DFT results

compound & symmetry & system & method & remark & result & lab value \\
\hline
hexagonal mercury tantalum sulfide (HgTaS2) & P6_3/mmc & wavelength: 633, thickness: 10 & DFT-r2SCAN & - & difference in reflectivity between polarization directions at a wavelength of 633 nm 24 points & - \\
Tl2Ag2HgZn3As4Se12 & C2 & - & r²SCANh & - & calculated Eg (direct) 1.99 eV; density 5.92 g cm⁻³; formation energy with respect to competing phases -4 meV atom⁻¹ & - \\
monoclinic CaPrMgFeO6 & P2_1 & - & DFT-r2SCAN & 4f moments left out & maximum local magnetic moment 2.31 μ_B; spontaneous magnetization 0.00 T; E(lowest non-FM order) − E(FM) -14 meV per magnetic atom & - \\
triclinic PbBi4Mg2Ti3O15 & P1 & - & DFT-HSE06 & - & cell volume per atom 13.7 Å^3/atom & - \\
trigonal magnesium zirconium nitride (MgZr2N3) & P-3m1 & spin-orbit: if heavy & DFT-r2SCAN & - & e-ph-limited resistivity at 300 K, minimised over current direction 48.90 μΩ cm; maximum-to-minimum directional resistivity ratio 3.73; ρph(77 K) from Ziman's formula (r2SCAN, with any SOC correction) 8.05 μΩ cm; temperature coefficient of the phonon-limited resistivity at 300 K (r2SCAN, with any spin-orbit correction) 0.401 % per K; Drude relaxation time at 300 K (r2SCAN, with any spin-orbit correction) 3.9 fs; plasma frequency (r2SCAN, with any SOC correction) 4.39 eV & - \\
tetragonal titanium tantalum oxide (TiTaO4) & P-42_1m & - & DFT-HSE06 & - & maximum local magnetic moment 0.69 μ_B; spontaneous magnetization 0.00 T; E(lowest non-FM order) − E(FM) -3 meV per magnetic atom & - \\
orthorhombic strontium calcium tin oxide (SrCaSn2O6) & Pmmn & (103) surface & DFT-r2SCAN & - & surface energy 0.97 J/m2 & - \\
monoclinic gallium oxide (Ga3O4) & C2/m & - & DFT-r2SCAN & - & shear modulus of elasticity 52 GPa; E 134 GPa & - \\
trigonal lithium zirconium nitride (Li2Zr3N4) & P-3m1 & - & r²SCAN, for the best-conducting or the mean polarisation & - & photon energy for an interband contribution of 1 to the imaginary permittivity (light polarized along the best-conducting direction or polarization-averaged) 0.78 eV; lowest plasmon excitation energy (polarization-averaged or polarized along the best-conducting direction) 0.65 eV & - \\
rhombohedral magnesium vanadium oxide (Mg3V2O8) & R-3m & - & DFT-HSE06 & - & calculated band gap 5.13 eV & Mg3V2O8 (Cmce): optical gap = 3.85 eV (fundamental absorption boundary, optical absorption) \\
cubic Li3Bi & Fm-3m & - & r²SCAN+rVV10 & - & density 5.13 g cm⁻³; formation energy with respect to competing phases -66 meV atom⁻¹; cohesive energy of the solid 2.47 eV per atom & density = 5.03 g/cm³ (X-ray density) \\
Ba2CuO3 & Immm & - & DFT-HSE06 & - & phonon MFP at 50% of cumulative κL at 300 K from the HSE06 Boltzmann transport equation 22.6 nm; HSE06-BTE ratio of four-phonon to total scattering for heat-conducting modes at T = 300 K 5.7 % & - \\
HfTiO2 & Imm2 & - & r²SCAN+U & - & shear modulus of elasticity 168 GPa; E 407 GPa & - \\
monoclinic CsRb5BaSi8O20 & Pc & - & DFT-r2SCAN & - & formation energy -2.79 eV per atom & - \\
rhombohedral intermetallic Mg4Cu20CdZn15 & R-3m & - & r²SCAN, from the optical spectrum & - & Drude plasma energy ħω_p 8.07 eV & - \\
LiAl7 & P4/mmm & - & DFT-r2SCAN & - & bulk modulus B0 79 GPa & - \\
monoclinic Zr2Se3S3 & Pm & - & r²SCAN+rVV10 & - & formation energy -1.31 eV per atom & - \\
Mg2GaSbN4 & Pmn21 & temperature: 300 & DFT-r2SCAN & - & largest principal value of the r2SCAN BTE lattice thermal conductivity tensor at 300 K 75.78 W m-1 K-1; isotope-pure κph at T = 300 K, averaged over directions (BTE, r2SCAN) 64.50 W m-1 K-1; relative weight of four-phonon processes in the scattering of heat-conducting phonons at 300 K (r2SCAN Boltzmann transport) 2.5 %; κ-weighted median phonon MFP (r2SCAN, BTE, 300 K) 313.9 nm; lattice thermal conductivity κa at 300 K from r2SCAN BTE calculations 75.78 W m-1 K-1; b-axis lattice thermal conductivity at 300 K from the Boltzmann transport equation with r2SCAN 46.09 W m-1 K-1 & - \\
monoclinic rubidium molybdenum bromide (RbMoBr4) & P2_1/c & - & DFT-r2SCAN & - & cell volume per atom 33.0 Å^3/atom & - \\
ScGaS3 & P61 & - & DFT-r2SCAN & - & cell volume per atom 23.8 Å^3/atom & - \\
orthorhombic platinum silicide (Pt5Si3) & Pbam & (110) surface & DFT-r2SCAN & perhaps lowered by a distortion & surface energy 1.27 J/m2 & - \\
Cs3Hf3Ge3SbO16 & R3m & - & r²SCANh & - & magnetic moment per atom 0.00 Bohr magnetons per atom & - \\
tetragonal intermetallic ScFeRh2 & P4/mmm & - & DFT-r2SCAN & - & formation energy -0.62 eV per atom & - \\
trigonal lithium hafnium phosphide (Li2HfP2) & P-3m1 & - & DFT-HSE06 & - & calculated band gap 0.13 eV & - \\
CsRbHfO3 & Pnma & temperature: 300 & r²SCAN+rVV10 & - & largest principal value of the r2SCAN BTE lattice thermal conductivity tensor at 300 K 2.30 W m-1 K-1; isotope-pure κph at T = 300 K, averaged over directions (BTE, r2SCAN) 1.56 W m-1 K-1; relative weight of four-phonon processes in the scattering of heat-conducting phonons at 300 K (r2SCAN Boltzmann transport) 12.8 %; κ-weighted median phonon MFP (r2SCAN, BTE, 300 K) 5.0 nm; lattice thermal conductivity κa at 300 K from r2SCAN BTE calculations 1.15 W m-1 K-1; b-axis lattice thermal conductivity at 300 K from the Boltzmann transport equation with r2SCAN 2.30 W m-1 K-1 & - \\
CrTc2C2 & P63/mmc & (10-13) surface, no spin & DFT-PBEsol & - & workfunction 4.75 eV & - \\
hexagonal mercury sulfide (Hg8S) & P-62m & - & r²SCAN+rVV10 & - & density 12.37 g cm⁻³; cohesive energy of the solid 0.95 eV per atom; Fermi-level density of states 0.301 per eV per atom & - \\
B1 MgSe & - & - & DFT-HSE06 & - & cell volume per atom 20.4 Å^3/atom & - \\
rhombohedral Li2CN2 & R-3 & - & DFT-HSE06 & - & calculated band gap 4.72 eV & - \\
orthorhombic yttrium nickel boride (Y3Ni2B6) & Immm & spin-orbit: if heavy & linear response in r²SCAN & - & electron-phonon coupling constant 0.41 & - \\
Na6Cu3Ti2SnO12 & C2/m & - & r²SCAN+U, with HSE06's ε∞ & - & max. Gamma-point phonon frequency (incl. LO/TO splitting) 669 cm⁻¹; static birefringence Δn(0) 2.26 & - \\
monoclinic PbTi2SnW2O12 & Pc & - & DFT-r2SCAN & - & density 7.34 g cm⁻³; formation energy with respect to competing phases 21 meV atom⁻¹; cohesive energy of the solid 6.09 eV per atom & - \\